Simulation summary

Compound & Space group & System & Functional & Remark & Result \\
\hline
In$_{5}$P$_{3}$As$_{2}$ & #8 & - & r²SCAN & - & shortest distance from As to its first shell of neighbours 2.627 Å; longest distance from As to its first shell of neighbours 2.639 Å \\
VSnAs$_{2}$Cl$_{2}$ & #10 & - & rVV10 & - & shortest distance from As to its first shell of neighbours 2.444 Å; longest distance from As to its first shell of neighbours 2.542 Å \\
InGa$_{2}$AlAs$_{4}$ & #8 & - & LDA & - & shortest distance from As to its first shell of neighbours 2.408 Å; longest distance from As to its first shell of neighbours 2.602 Å \\
In$_{6}$Al$_{2}$N$_{7}$As & #8 & - & GGA-PBE & - & shortest distance from As to its first shell of neighbours 2.497 Å; longest distance from As to its first shell of neighbours 2.568 Å \\
Cu$_{4}$Mn$_{4}$PAs$_{3}$ & #38 & under biaxial strain of +2% in the (001) plane, other dimensions fixed & GGA-PBEsol & not the ground state; doubtful & shortest distance from As to its first shell of neighbours 2.390 Å; longest distance from As to its first shell of neighbours 2.744 Å \\
Ga$_{4}$Al$_{4}$As$_{7}$Sb & #6 & - & GGA-PBEsol & - & shortest distance from As to its first shell of neighbours 2.425 Å; longest distance from As to its first shell of neighbours 2.487 Å \\
Tl$_{3}$AsSe$_{2}$S & #8 & - & GGA-PBEsol & - & shortest distance from As to its first shell of neighbours 2.252 Å; longest distance from As to its first shell of neighbours 2.429 Å \\
MnMoAs2Cl2 & Cm & - & rev-vdW-DF2 & - & shortest distance from As to its first shell of neighbours 2.374 Å; longest distance from As to its first shell of neighbours 2.517 Å \\
In7N2P3As2 & Cm & - & GGA-PBEsol & - & shortest distance from As to its first shell of neighbours 2.582 Å; longest distance from As to its first shell of neighbours 2.638 Å \\
Nb2AsP & Pc & - & GGA-PBE & - & shortest distance from As to its first shell of neighbours 2.585 Å; longest distance from As to its first shell of neighbours 2.612 Å \\
GeAs2S2Te2 & Cm & - & GGA-PBEsol & - & shortest distance from As to its first shell of neighbours 2.210 Å \\
AlVAs$_{2}$I$_{2}$ & #8 & - & PBE+D3(BJ) & - & shortest distance from As to its first shell of neighbours 2.434 Å; longest distance from As to its first shell of neighbours 2.613 Å \\